Computed values

(001)-oriented MnFr<sub>4</sub>Cl<sub>6</sub> surface in I4/mmm, No. 139, another cut, no spin
functional: r2SCAN+U+rVV10
surface energy σ: 0.2 J/m2

Co<sub>3</sub>C<sub>2</sub> in P-3m1, No. 164
functional: DFT-r2SCAN
maximum on-site magnetic moment: 1.98 μB
modulus of the electron spin polarization P(E<sub>F</sub>): 59 %

TaMg<sub>2</sub>O<sub>4</sub> in Cm, No. 8
functional: DFT-r2SCAN
volume: 11 Å^3/atom

(20-21)-oriented Ni<sub>6</sub>Fe<sub>6</sub>Mg<sub>2</sub>As<sub>7</sub> surface in P-6, No. 174
functional: DFT-r2SCAN
surface energy σ: 1.0 J/m2

TaFe3Ir4Sb4 in P-43m
functional: DFT-r2SCAN
magnetic moment: 0.0 μ_B/atom

WCrF<sub>6</sub> in P2<sub>1</sub>/m, No. 11
functional: r2SCAN+U
magnetic moment: 0.0 μ_B/atom

CaCd3Zn4Al4As4S8 in R3m
functional: DFT-r2SCAN
theoretical density: 4.16 g/cm3
energy relative to competing phases: 77 meV/atom
atomisation energy per atom: 3.40 eV atom⁻¹

(11-20)-oriented Pd<sub>2</sub>Co<sub>3</sub>V surface in P-62m, No. 189
functional: DFT-r2SCAN
surface energy σ: 1.9 J/m2

Fe<sub>4</sub>Lu<sub>2</sub>GeSiC<sub>2</sub> in Pmma, No. 51
functional: DFT-r2SCAN
bulk modulus K: 146 GPa

orthorhombic perovskite scandium aluminate
functional: r2SCAN, from the elastic constants
longitudinal sound velocity v<sub>l</sub> (polycrystalline average): 9.70 km s⁻¹
polycrystalline shear wave velocity v<sub>s</sub>: 5.54 km s⁻¹
elastic Debye temperature: 869 K
experiment: longitudinal speed of sound = 10.08 km/s (perovskite, isotropic aggregate), transverse speed of sound = 5.72 km/s (perovskite, isotropic aggregate value)

FeReF7 in P-1
functional: PET-OMat, harmonic, on a structure that the potential relaxed and DFT didn't
MLIP-predicted lowest ω<sub>opt</sub>(Γ) (< 0 if imaginary): 8 cm⁻¹
ML-potential frequency of the top Gamma-point phonon excluding the LO shift: 707 cm⁻¹
MLIP-predicted frequency of the softest cell-doubling mode (negative for an unstable mode): -1 cm⁻¹
phonon ω<sub>max</sub> (MLIP): 712 cm⁻¹

ordered Sn<sub>0.7</sub>Ge<sub>0.3</sub> in C2, No. 5
functional: DFT-r2SCAN
theoretical density: 5.57 g/cm3
energy relative to competing phases: 30 meV/atom
atomisation energy per atom: 3.42 eV atom⁻¹
density of states at the Fermi energy: 0.01 per eV per atom

Ni<sub>3</sub>O<sub>4</sub> in Cmmm, No. 65
functional: r2SCAN+U
theoretical density: 5.75 g/cm3
energy relative to competing phases: 10 meV/atom

ZrMg<sub>2</sub>O<sub>4</sub> in P2/c, No. 13
functional: DFT-r2SCAN
formation energy from the elements: -3.2 eV atom⁻¹

Sr<sub>6</sub>O<sub>14</sub> in C2/m, No. 12
functional: DFT-r2SCAN
remark: the magnetic order is undecided
magnetic moment: 0.1 μ_B/atom

L21 AlTaCo<sub>2</sub>
functional: DFT-PBEsol
bulk modulus K: 220 GPa

Zn<sub>6</sub>PdV in P4/mmm, No. 123
functional: DFT-PBEsol
magnetic moment: 0.0 μ_B/atom

GaSiBO<sub>5</sub> in Pnma, No. 62
functional: DFT-r2SCAN
magnetic moment: 0.0 μ_B/atom

CBi<sub>2</sub> in Fmmm, No. 69
functional: r2SCAN+rVV10
theoretical density: 7.90 g/cm3
energy relative to competing phases: 780 meV/atom
atomisation energy per atom: 3.49 eV atom⁻¹
density of states at the Fermi energy: 0.14 per eV per atom

W2S5 in R-3m
functional: r2SCAN+rVV10
formation energy from the elements: -0.5 eV atom⁻¹

BeGa2Te2 in I-4m2
functional: r2SCAN+rVV10
magnetic moment: 0.0 μ_B/atom

Ir<sub>2</sub>Sc<sub>6</sub>B in Immm, No. 71
functional: DFT-r2SCAN
magnetic moment: 0.0 μ_B/atom

AgCo(SeO3)2 in P21/c
functional: r2SCAN+U
bulk modulus K: 77 GPa

Ba<sub>3</sub>CS in I4<sub>1</sub>/amd, No. 141
functional: DFT-r2SCAN
volume: 41 Å^3/atom